(0001) Li2AgGe surface [R-3m], outermost layer Li, subsurface Ag by r2SCAN meta-GGA => scalar surface stress ½ Tr f (positive if tensile) 0.4 N/m
BaCuSb [P63/mmc], (10-10) surface, ending in Cu (out of CuSb) over Sb (out of CuSb) and 2 Ba by r2SCAN+rVV10 => scalar surface stress ½ Tr f (positive if tensile) -0.1 N/m
(010) RbLaNb2O7 surface [Imma], outermost layer half a layer of Rb, subsurface O by r2SCAN meta-GGA => scalar surface stress ½ Tr f (positive if tensile) -0.5 N/m
(001) In2GeTe4 surface [I-42m], outermost layer half a layer of Ge, subsurface 2 Te by r2SCAN+rVV10 => scalar surface stress ½ Tr f (positive if tensile) 0.7 N/m